Computed values

MgCu₂SnTe₄ (space group P4̄2m), neutral Te antisite on the Sn site, 32-atom host supercell
functional: BEEF-vdW
density of states N(E) averaged over approximately E_F ± 0.4 eV: 0.215 states/eV per atom